DFT results

- InGaZnO4 (amorphous, quench rate = 270 K/ps), In atom (bonded to 5 O; 3.97 Å from the defect) at an O vacancy (charge 0; the missing O was bonded to 1 In, 1 Ga and 1 Zn; nearest metals Zn at 1.3 Å, Ga at 2.0 Å, In at 2.4 Å, Ga at 3.2 Å and Ga at 3.5 Å): DFT (r2SCAN) (remark: not checked against measurements; a learned potential made the glass; with the core hole its sign may differ) initial-state In 1s binding-energy shift (relative to its element's mean in the defect-free film) -0.32 eV, initial-state In 1s binding-energy shift (relative to the same atom without the defect) 0.14 eV